First-principles data

Q: What does r²SCAN on HSE06 geometries give for a gold substitutional on silicon (AuSi) in zinc-blende SiGe (an ordered alloy, charge 0, spin 1/2, about Cs symmetry, nucleus: Ge with 3 Si at 2.35 to 2.39 Å and 1 Au at 2.43 Å, 4.06 Å from the atom with the most spin) (remark: not the lowest state that a search found; the ground state is unsure; sensitive to the k-mesh; rough, as it's sensitive to the k-mesh; the isotropic part lacks core polarization)?
A: The isotropic hyperfine coupling A_iso of the ⁷³Ge nucleus is -8.79 MHz and the ⁷³Ge dipolar hyperfine constant T (A∥ = a_iso + 2T) is -2.96 MHz.

Task: estimate the DFT-HSE06 result for Hg on Ge's site in diamond-cubic Ge (Fd-3m) (at the measured lattice, charge -1, spin 1/2, about Cs symmetry, nucleus: Ge with 3 Ge at 2.42 to 2.44 Å and 1 Hg at 2.59 Å, with the most spin) (remark: probably depends on the cell's size; sensitive to the k-mesh; the isotropic part lacks core polarization).
Answer: isotropic hyperfine coupling A_iso of the ⁷³Ge nucleus -39.1 MHz and ⁷³Ge dipolar hyperfine constant T (A∥ = a_iso + 2T) -12.3 MHz

Task: estimate the DD-PBE0 on HSE06 geometries result for a nitrogen substitutional on oxygen paired with an aluminum substitutional on germanium (NO–AlGe) in alpha-quartz germanium dioxide (P3121, #152) (charge +1, spin 1/2, about C1 symmetry, nucleus: Ge with 3 O at 1.72 to 1.77 Å and 1 N at 1.92 Å, 1.92 Å from the atom with the most spin) (remark: the isotropic part lacks core polarization).
Answer: isotropic hyperfine coupling A_iso of the ⁷³Ge nucleus 11.7 MHz and ⁷³Ge dipolar hyperfine constant T (A∥ = a_iso + 2T) 0.70 MHz